DFT results

When Pd substituting for Cu in stannite Cu2HgSnSe4 (I-42m) (1 in 8) is calculated with PET-OMat-S (machine-learned potential), the energy of substitution is 0.5 eV.
When the Se_{Si} defect in rutile-type silicon dioxide (1/8 substitution) is calculated with DFT-PBEsol, the energy of substitution is 8.5 eV.
We ran hybrid DFT (HSE06) on F substituting for O in Sr2ScRuO6 (R-3) (1 in 18) (remark: not the ground state) and found that its energy of substitution is -1.5 eV.
When Si substituting for Al (site 1 of 2) in RuNiCu2Al4 (Amm2) (1 in 16) is calculated with DFT (r2SCAN), the energy of substitution is 0.7 eV.
We ran r2SCAN+D3(BJ)-ATM+SOC on Mg substituting for In in Zr6AgIn (Pm-3) (1 in 4) and found that its energy of substitution is 1.6 eV.
We ran MACE-MPA-0 (machine-learned potential) on the Cd_{Al} defect (next to 6 Al, 2 Mo, 2 Rh and 2 W) in WMoRhAl₅ (#123) (1/20 substitution) and found that its energy of substitution is 0.5 eV.
We ran hybrid DFT (HSE06) on the As_{Ge} defect (next to 4 Si) in GeSi₃ (#6) (1/8 substitution) and found that its energy of substitution is 0.4 eV.
When Ti substituting for Ta (next to 8 Mo and 6 Ta) in Ta3Mo5 (I4mm) (1 in 12) is calculated with r2SCAN+SOC (remark: doubtful: it includes the strain energy of another functional's geometry), the energy of substitution is 0.1 eV.